Calculated properties

CsAu(SeO4)2 (space group C2/m)
functional: r2SCAN
magnitude of the Au quadrupole coupling constant: 66.4 MHz
highest ν_NQR(Au): 33.2 MHz

Hf3NiIr2Ga2Al (space group Amm2)
functional: r2SCAN
magnitude of the Ir quadrupole coupling constant: 845 MHz
highest ν_NQR(Ir): 425 MHz

Sr3Pd2Au2Si4 (space group Immm)
functional: r2SCAN
magnitude of the Au quadrupole coupling constant: 542 MHz
highest ν_NQR(Au): 273 MHz

La2Au2Sn (space group P4/mbm)
functional: r2SCAN
magnitude of the Au quadrupole coupling constant: 284 MHz
highest ν_NQR(Au): 145 MHz

Sc4Ni2Ir (space group R-3m)
functional: r2SCAN
magnitude of the Ir quadrupole coupling constant: 23.9 MHz
highest ν_NQR(Ir): 11.9 MHz

Nb2AuGa (space group P4/mmm)
functional: r2SCAN
magnitude of the Au quadrupole coupling constant: 341 MHz
highest ν_NQR(Au): 171 MHz

CsK2OsO4 (space group I-4m2)
functional: r2SCAN
magnitude of the Os quadrupole coupling constant: 1345 MHz
highest ν_NQR(Os): 690 MHz

Sr2IrO3 (space group Immm)
functional: r2SCAN
magnitude of the Ir quadrupole coupling constant: 151 MHz
highest ν_NQR(Ir): 75.4 MHz

Ti6ZnSb (space group Pm-3)
functional: r2SCAN
magnitude of the Zn quadrupole coupling constant: 0.865 MHz
highest ν_NQR(Zn): 0.257 MHz
electric field gradient (EFG) V_zz at antimony nuclei: -0.53 ×10²¹ V/m²
Sb quadrupolar asymmetry parameter η_Q: 0.80
magnitude of the Sb quadrupole coupling constant: 6.92 MHz
highest ν_NQR(Sb): 1.89 MHz

TiTa3S6 (space group P6322)
functional: r2SCAN
magnitude of the S quadrupole coupling constant: 3.75 MHz
highest ν_NQR(S): 1.89 MHz

V2IrC (space group R-3m)
functional: r2SCAN
magnitude of the V quadrupole coupling constant: 0.063 MHz
highest ν_NQR(V): 0.014 MHz
electric field gradient (EFG) V_zz at iridium nuclei: -13.2 ×10²¹ V/m²
Ir quadrupolar asymmetry parameter η_Q: 0.00

SrIrIn2Ga2 (space group Pmma)
functional: r2SCAN
magnitude of the Ir quadrupole coupling constant: 66.0 MHz
highest ν_NQR(Ir): 33.0 MHz